formula  space group  system  method  remark  result
monoclinic hafnia  P2$_{1}$/c, #14  copper–zirconium defect pair (Cu$_{\mathrm{i}}$–Zr$_{\mathrm{Hf}}$), charge -1  DFT (r2SCAN)  such values missed their lab check, which had only other elements  initial-state chemical shift of the hafnium 4f binding energy for one atom 2.6 Å from the centre of the defect, referenced to the perfect lattice -0.67 eV; initial-state chemical shift of the hafnium 4f binding energy for one atom 2.8 Å from the centre of the defect, referenced to the perfect lattice -0.42 eV; initial-state chemical shift of the hafnium 4f binding energy for one atom 3.1 Å from the centre of the defect, referenced to the perfect lattice -0.10 eV; initial-state chemical shift of the hafnium 4f binding energy for one atom 3.9 Å from the centre of the defect, referenced to the perfect lattice -0.09 eV; initial-state chemical shift of the hafnium 4f binding energy for one atom 4.0 Å from the centre of the defect, referenced to the perfect lattice -0.48 eV; initial-state chemical shift of the hafnium 4f binding energy for one atom 5.0 Å from the centre of the defect, referenced to the perfect lattice -0.44 eV
ordered Hf$_{0.5}$Zr$_{0.5}$O$_{2}$  Pc, #7  tantalum–fluorine defect pair (Ta$_{\mathrm{Hf}}$–F$_{\mathrm{O}}$), polar orthorhombic phase, Hf and Zr in alternate (001) planes, charge -2, on the O site with 2 Hf at 2.13 to 2.25 Å and 2 Zr at 2.13 to 2.26 Å  DFT (r2SCAN)  such values missed their lab check, which had only other elements; the frozen core may make Hf's shifts 10 to 20% too large  initial-state chemical shift of the hafnium 4f binding energy for one atom 2.8 Å from the centre of the defect, referenced to the perfect lattice -0.13 eV; initial-state chemical shift of the hafnium 4f binding energy for one atom 3.6 Å from the centre of the defect, referenced to the perfect lattice -0.55 eV